Calculated properties

- PH3 adsorbed on bare Cu(100), coverage 0.99 per nm², intact: r2SCAN+rVV10 (remark: this method missed its lab check) E_slab+ads − E_slab − E_ads,free -1.05 eV
- Ru(EtCp)2 adsorbed on amorphous Al2O3 with 7.2 OH per nm², molecularly adsorbed at 0.45 per nm²: rev-vdW-DF2//r2SCAN+rVV10 (remark: not checked against measurements; one small patch, and a learned potential made the glass; the surface is metastable, as it has a lower form) E_slab+ads − E_slab − E_ads,free -0.93 eV
- Br adatom on a bare Co(0001) slab, adsorbate surface density 1.19 × 10¹⁸ m⁻²: r2SCAN+rVV10 (remark: this method missed its lab check) E_slab+ads − E_slab − E_ads,free -3.68 eV, E_ads (vs. ½ Br₂) -2.51 eV
- N₂H₄ adsorbed on monolayer MoS₂ (freestanding), molecularly adsorbed at 0.72 per nm²: HSE06-D3//r2SCAN+rVV10 (remark: not checked against measurements) E_slab+ads − E_slab − E_ads,free -0.31 eV
- MoOCl4 adsorbed on amorphous SiO2 with 4.1 Si-CH3 per nm², coverage 0.69 per nm², intact: RPBE-D3//r2SCAN+rVV10 (remark: not checked against measurements; one small patch, and a learned potential made the glass) E_slab+ads − E_slab − E_ads,free -0.61 eV
- aniline adsorbed on amorphous InGaZnO4 with 6.9 OH per nm², molecularly adsorbed at 0.86 per nm²: HSE06-D3//r2SCAN+rVV10 (remark: not checked against measurements; one small patch, and a learned potential made the glass; the surface is metastable, as it has a lower form) E_slab+ads − E_slab − E_ads,free -1.20 eV
- HF on Ge(100)(2×1) with a single OH and a single H on each dimer, the OH groups aligned on one side of the row, molecularly adsorbed at 0.78 per nm²: rev-vdW-DF2//r2SCAN+rVV10 (remark: not checked against measurements) E_slab+ads − E_slab − E_ads,free -0.76 eV
- bare RuAl(110) with adsorbed AlMe2Cl, molecularly adsorbed at 1.00 per nm²: rev-vdW-DF2 (remark: the same calculation in r2SCAN+rVV10 missed its lab check; counts from the monomer, though the vapour can be largely dimers; at best metastable, as a reacted form is lower in r2SCAN+rVV10) E_slab+ads − E_slab − E_ads,free -1.94 eV
- CF₃COOH adsorbed on TiN(111) with a full monolayer of O at the next N lattice sites and 1/3 ML H bonded to the O, molecularly adsorbed at 1.08 per nm²: r2SCAN+rVV10 (remark: not checked against measurements; an idealized termination) E_slab+ads − E_slab − E_ads,free -1.08 eV
- CH₃I* on Al-terminated θ-CuAl₂(001): rev-vdW-DF2 (remark: this method missed its lab check) chemisorption or physisorption energy (negative if bound) -0.53 eV, ΔE_form with CH₄, HI and H₂ gases as the energy reference 0.13 eV
- BCl₃ adsorbed on amorphous HfO₂ with 6.7 F per nm², molecularly adsorbed at 0.84 per nm²: HSE06-D3//r2SCAN+rVV10 (remark: not checked against measurements; one small patch, and a learned potential made the glass; the surface is metastable, as it has a lower form) E_slab+ads − E_slab − E_ads,free -1.65 eV
- NF₃ on the rutile TiO₂ (110) surface, bare, molecularly adsorbed at 0.87 per nm²: ωB97M-V//r2SCAN+rVV10 (remark: not checked against measurements; depends on the slab's thickness) E_slab+ads − E_slab − E_ads,free -0.50 eV
- pyridine (C5H5N) on the clean (110) surface of molybdenum, molecularly adsorbed at 0.89 per nm²: RPA@PBEsol//r2SCAN+rVV10 (remark: not checked against measurements) E_slab+ads − E_slab − E_ads,free -2.60 eV
- SiH3N(CH3)2 adsorbed on Mo/Si-terminated tetragonal MoSi2(110): r2SCAN+rVV10//rev-vdW-DF2 (remark: the same calculation in rev-vdW-DF2 missed its lab check; some starts fell apart, so it may be short-lived) chemisorption or physisorption energy (negative if bound) -1.90 eV, E_form using CH₄, NH₃, SiH₄ and H₂ gases as references -0.04 eV
- TiCl₄ on GaN(0001) with Cl:top-Ga = 3:4, molecularly adsorbed at 0.95 per nm²: RPBE-D3//r2SCAN+rVV10 (remark: not checked against measurements; the slab has an unscreened polarization field) E_slab+ads − E_slab − E_ads,free -0.34 eV
- atomic H adsorbed on InP(100)-(2×2), ending in P dimers with one H each, coverage 0.72 per nm²: r2SCAN+rVV10 (remark: not checked against measurements; a self-trapped state could be lower; the gap nearly closes, so it's sensitive to the cell and method) E_slab+ads − E_slab − E_ads,free -1.62 eV, E_ads (vs. ½ H₂) 0.71 eV